Within DFT (PBE), Ti4Si2PbGe [Pmmm] (2 + 2 superlattice) (remark: doubtful: the cells may differ in a second way, such as a distortion that only some of them made, so their differences needn't come from the stated change) is found to have a mean distance from Pb to its 12 nearest neighbours of 3.108 Å.